{"formula": "NaP7", "sg": "I41/acd, No. 142", "xc": "DFT-r2SCAN", "electron density of states mass [m_e]": 2.9, "effective density of conduction states at 300 K [per cm³]": 1.3e+20, "distance to the next conduction band [eV]": 0.00, "hole mass [m_e]": 3.0, "hole density of states mass [m_e]": 5.4, "effective density of valence states at 300 K [per cm³]": 3.2e+20}
{"formula": "MoO6PaZr", "sg": "P-31c, No. 163", "xc": "r2SCAN+U", "electron density of states mass [m_e]": 18, "effective density of conduction states at 300 K [per cm³]": 1.9e+21, "distance to the next conduction band of its spin [eV]": 0.00, "hole mass [m_e]": 4.7, "hole density of states mass [m_e]": 7.1, "effective density of valence states at 300 K [per cm³]": 4.7e+20}
{"formula": "Li4MnSi2O7", "sg": "Cc", "xc": "r2SCAN+U", "electron density of states mass [m_e]": 0.34, "effective density of conduction states at 300 K [per cm³]": 5e+18, "distance to the next conduction band of its spin [eV]": 1.83, "distance to the conduction bottom of the other spin [eV]": 0.49, "hole mass [m_e]": 11, "hole density of states mass [m_e]": 7.7}
{"formula": "F6SiSr", "sg": "R-3, No. 148", "xc": "DFT-r2SCAN", "electron density of states mass [m_e]": 0.55, "effective density of conduction states at 300 K [per cm³]": 1e+19, "distance to the next conduction band [eV]": 1.97, "hole mass [m_e]": 14, "hole density of states mass [m_e]": 25, "effective density of valence states at 300 K [per cm³]": 3.1e+21}
{"formula": "CrO8P2Sn", "sg": "P21/m, No. 11", "xc": "r2SCAN+U", "electron density of states mass [m_e]": 0.66, "effective density of conduction states at 300 K [per cm³]": 1.3e+19, "distance to the next conduction band of its spin [eV]": 0.88, "hole density of states mass [m_e]": 34, "effective density of valence states at 300 K [per cm³]": 5e+21, "distance to the next valence band of its spin [eV]": 0.01}
{"formula": "Cl6GaNaSn2", "sg": "R3, No. 146", "xc": "r2SCAN+rVV10", "electron density of states mass [m_e]": 4.6, "effective density of conduction states at 300 K [per cm³]": 2.5e+20, "distance to the next conduction band [eV]": 0.25, "hole mass [m_e]": 2.2, "hole density of states mass [m_e]": 3.1, "effective density of valence states at 300 K [per cm³]": 1.4e+20}
{"formula": "F6FrNaPb", "sg": "P312, No. 149", "xc": "DFT-r2SCAN", "electron density of states mass [m_e]": 1.2, "effective density of conduction states at 300 K [per cm³]": 3.2e+19, "distance to the next conduction band [eV]": 4.09, "hole mass [m_e]": 5.0, "hole density of states mass [m_e]": 11, "effective density of valence states at 300 K [per cm³]": 9.4e+20}
{"formula": "ordered Cd0.5Zn0.5S", "sg": "Pmn21, No. 31", "xc": "DFT-r2SCAN", "electron density of states mass [m_e]": 0.18, "effective density of conduction states at 300 K [per cm³]": 2e+18, "distance to the next conduction band [eV]": 1.05, "hole mass [m_e]": 0.83, "hole density of states mass [m_e]": 1.1, "effective density of valence states at 300 K [per cm³]": 2.9e+19}
{"formula": "PuSbTe4Tl2", "sg": "P2/m, No. 10", "xc": "r2SCAN+rVV10", "electron density of states mass [m_e]": 2.7, "effective density of conduction states at 300 K [per cm³]": 1.1e+20, "distance to the next conduction band of its spin [eV]": 0.07, "distance to the conduction bottom of the other spin [eV]": 0.12, "hole mass [m_e]": 0.34, "hole density of states mass [m_e]": 0.21}
{"formula": "CoNaO6Sr3", "sg": "R-3c, No. 167", "xc": "r2SCAN+U", "electron density of states mass [m_e]": 6.9, "effective density of conduction states at 300 K [per cm³]": 4.5e+20, "distance to the next conduction band of its spin [eV]": 0.00, "hole mass [m_e]": 3.6, "hole density of states mass [m_e]": 7.0, "effective density of valence states at 300 K [per cm³]": 4.7e+20}
{"formula": "Cu2GeS3", "sg": "Fdd2, No. 43", "xc": "DFT-r2SCAN", "electron density of states mass [m_e]": 0.12, "effective density of conduction states at 300 K [per cm³]": 1e+18, "distance to the next conduction band [eV]": 0.47, "hole mass [m_e]": 0.78, "hole density of states mass [m_e]": 0.81, "effective density of valence states at 300 K [per cm³]": 1.8e+19}
{"formula": "AgBaSe3Y", "sg": "P21/m, No. 11", "xc": "r2SCAN+rVV10", "electron density of states mass [m_e]": 0.61, "effective density of conduction states at 300 K [per cm³]": 1.2e+19, "distance to the next conduction band [eV]": 0.33, "hole mass [m_e]": 0.88, "hole density of states mass [m_e]": 1.3, "effective density of valence states at 300 K [per cm³]": 3.6e+19}
{"formula": "B2CrF8", "sg": "C2/c, No. 15", "xc": "r2SCAN+U", "electron density of states mass [m_e]": 11, "effective density of conduction states at 300 K [per cm³]": 9e+20, "distance to the next conduction band of its spin [eV]": 0.07, "distance to the conduction bottom of the other spin [eV]": 2.31, "hole mass [m_e]": 17, "hole density of states mass [m_e]": 10}
{"formula": "C15H16N4O", "sg": "P-1, No. 2", "xc": "r2SCAN+rVV10", "electron density of states mass [m_e]": 6.9, "effective density of conduction states at 300 K [per cm³]": 4.6e+20, "distance to the next conduction band [eV]": 0.09, "hole mass [m_e]": 7.3, "hole density of states mass [m_e]": 7.9, "effective density of valence states at 300 K [per cm³]": 5.6e+20}
{"formula": "Br7Mn2Na2", "sg": "C2/m, No. 12", "xc": "r2SCAN+U+rVV10", "electron density of states mass [m_e]": 1.1, "effective density of conduction states at 300 K [per cm³]": 2.7e+19, "distance to the next conduction band of its spin [eV]": 4.76, "distance to the conduction bottom of the other spin [eV]": 3.19, "hole mass [m_e]": 2.2, "hole density of states mass [m_e]": 2.8}
{"formula": "C8H16CuF6N4O4V", "sg": "P2/c, No. 13", "xc": "r2SCAN+rVV10", "electron density of states mass [m_e]": 29, "effective density of conduction states at 300 K [per cm³]": 4e+21, "distance to the next conduction band of its spin [eV]": 0.00, "hole density of states mass [m_e]": 19, "effective density of valence states at 300 K [per cm³]": 2.1e+21, "distance to the next valence band of its spin [eV]": 0.75}
{"formula": "N6SnSr7", "sg": "Pbcn, No. 60", "xc": "DFT-r2SCAN", "electron density of states mass [m_e]": 0.28, "effective density of conduction states at 300 K [per cm³]": 3.6e+18, "distance to the next conduction band [eV]": 0.99, "hole mass [m_e]": 7.2, "hole density of states mass [m_e]": 8.3, "effective density of valence states at 300 K [per cm³]": 6e+20}
{"formula": "Mn3O14P4", "sg": "P1, No. 1", "xc": "r2SCAN+U", "electron density of states mass [m_e]": 6.6, "effective density of conduction states at 300 K [per cm³]": 4.2e+20, "distance to the next conduction band of its spin [eV]": 0.18, "distance to the conduction bottom of the other spin [eV]": 2.48, "hole mass [m_e]": 8.4, "hole density of states mass [m_e]": 7.9}
{"formula": "Pr2Se5U", "sg": "Pnma, No. 62", "xc": "r2SCAN+rVV10", "electron density of states mass [m_e]": 1.1, "effective density of conduction states at 300 K [per cm³]": 3e+19, "distance to the next conduction band of its spin [eV]": 0.28, "hole mass [m_e]": 1.9, "hole density of states mass [m_e]": 2.8, "effective density of valence states at 300 K [per cm³]": 1.1e+20}
{"formula": "CrH2Li3O2", "sg": "Cmmm, No. 65", "xc": "DFT-r2SCAN", "electron density of states mass [m_e]": 2.1, "effective density of conduction states at 300 K [per cm³]": 7.8e+19, "distance to the next conduction band of its spin [eV]": 0.74, "hole mass [m_e]": 3.9, "hole density of states mass [m_e]": 9.4, "effective density of valence states at 300 K [per cm³]": 7.2e+20}
{"formula": "AgAlAs2Rb2", "sg": "Ibam, No. 72", "xc": "r2SCAN+rVV10", "electron density of states mass [m_e]": 0.16, "effective density of conduction states at 300 K [per cm³]": 1.6e+18, "distance to the next conduction band [eV]": 0.32, "hole mass [m_e]": 0.57, "hole density of states mass [m_e]": 1.0, "effective density of valence states at 300 K [per cm³]": 2.5e+19}
{"formula": "C15H16ClN3O4", "sg": "P-1, No. 2", "xc": "r2SCAN+rVV10", "electron density of states mass [m_e]": 16, "effective density of conduction states at 300 K [per cm³]": 1.6e+21, "distance to the next conduction band [eV]": 0.11, "hole mass [m_e]": 9.9, "hole density of states mass [m_e]": 7.6, "effective density of valence states at 300 K [per cm³]": 5.3e+20}
{"formula": "C4H6AuClN2", "sg": "P-1, No. 2", "xc": "r2SCAN+rVV10", "electron density of states mass [m_e]": 7.5, "effective density of conduction states at 300 K [per cm³]": 5.2e+20, "distance to the next conduction band [eV]": 0.02, "hole mass [m_e]": 1.5, "hole density of states mass [m_e]": 2.8, "effective density of valence states at 300 K [per cm³]": 1.2e+20}
{"formula": "Hg3Rb2Te4", "sg": "Pbcn, No. 60", "xc": "r2SCAN+rVV10", "electron density of states mass [m_e]": 0.19, "effective density of conduction states at 300 K [per cm³]": 2.1e+18, "distance to the next conduction band [eV]": 0.20, "hole mass [m_e]": 2.1, "hole density of states mass [m_e]": 1.8, "effective density of valence states at 300 K [per cm³]": 6.3e+19}
{"formula": "SrMo2O4(AsO4)2", "sg": "P21/c", "xc": "DFT-r2SCAN", "electron density of states mass [m_e]": 5.1, "effective density of conduction states at 300 K [per cm³]": 2.9e+20, "distance to the next conduction band [eV]": 0.00, "hole mass [m_e]": 10, "hole density of states mass [m_e]": 14, "effective density of valence states at 300 K [per cm³]": 1.2e+21}
{"formula": "Bi4F13K", "sg": "I-4, No. 82", "xc": "DFT-r2SCAN", "electron density of states mass [m_e]": 4.6, "effective density of conduction states at 300 K [per cm³]": 2.5e+20, "distance to the next conduction band [eV]": 0.38, "hole mass [m_e]": 6.1, "hole density of states mass [m_e]": 7.5, "effective density of valence states at 300 K [per cm³]": 5.1e+20}
{"formula": "C16H13N3O5S", "sg": "P-1, No. 2", "xc": "r2SCAN+rVV10", "electron density of states mass [m_e]": 5.5, "effective density of conduction states at 300 K [per cm³]": 3.2e+20, "distance to the next conduction band [eV]": 0.00, "hole density of states mass [m_e]": 15, "effective density of valence states at 300 K [per cm³]": 1.5e+21, "distance to the next valence band [eV]": 0.00}
{"formula": "Y5Os2O12", "sg": "C2/m", "xc": "DFT-r2SCAN", "electron density of states mass [m_e]": 7.5, "effective density of conduction states at 300 K [per cm³]": 5.2e+20, "distance to the next conduction band of its spin [eV]": 0.36, "hole mass [m_e]": 19, "hole density of states mass [m_e]": 15, "effective density of valence states at 300 K [per cm³]": 1.5e+21}
{"formula": "LiInSi2O6", "sg": "C2/c", "xc": "DFT-r2SCAN", "electron density of states mass [m_e]": 0.47, "effective density of conduction states at 300 K [per cm³]": 8.2e+18, "distance to the next conduction band [eV]": 2.73, "hole mass [m_e]": 5.1, "hole density of states mass [m_e]": 7.5, "effective density of valence states at 300 K [per cm³]": 5.2e+20}
{"formula": "La3MgAlTe7", "sg": "P63", "xc": "r2SCAN+rVV10", "electron density of states mass [m_e]": 1.9, "effective density of conduction states at 300 K [per cm³]": 6.7e+19, "distance to the next conduction band [eV]": 0.00, "hole mass [m_e]": 0.82, "hole density of states mass [m_e]": 1.4, "effective density of valence states at 300 K [per cm³]": 4e+19}
{"formula": "B9Ba3LuO18", "sg": "P63/m, No. 176", "xc": "DFT-r2SCAN", "electron density of states mass [m_e]": 0.55, "effective density of conduction states at 300 K [per cm³]": 1e+19, "distance to the next conduction band [eV]": 0.48, "hole mass [m_e]": 6.1, "hole density of states mass [m_e]": 12, "effective density of valence states at 300 K [per cm³]": 1e+21}
{"formula": "AgGaO5S", "sg": "C2/c, No. 15", "xc": "DFT-r2SCAN", "electron density of states mass [m_e]": 0.42, "effective density of conduction states at 300 K [per cm³]": 6.7e+18, "distance to the next conduction band [eV]": 2.58, "hole mass [m_e]": 5.0, "hole density of states mass [m_e]": 5.5, "effective density of valence states at 300 K [per cm³]": 3.2e+20}